Computed values

Crystal & Space group & Case & Method & Result \\
\hline
FrRbK$_2$BrCl$_3$ & Pm & - & PET-MAD-S 1.6 (machine-learned potential) & v$_t$ (polycrystal) 1.621 km/s; Debye temperature from elastic constants 160.6 K \\
(10-10)-oriented AgMnSe$_2$ surface & P-3m1 & 6.5 Å film & PBEsol & theoretical band gap 0.00 eV \\